Computed values

r²SCAN predicts that the (10-11) surface of RbLi6NbO6 (space group R-3m) has a surface energy of 0.63 J/m2.

r²SCAN predicts that Ba4TiO6 (space group R-3c) has a density of 5.99 g/cm³, an energy above competing phases of 70 meV/atom and a cohesive energy of 5.73 eV/atom.

HSE gives YAlN2 (space group Pna21) (wavelength: 589) a refractive index at 589 nm on HSE06's bands of 2.27 and a birefringence at 589 nm on HSE06's bands of 0.051.

HSE gives Hf2(CN2)N2 (space group P-3m1) a calculated least direct gap of 3.87 eV.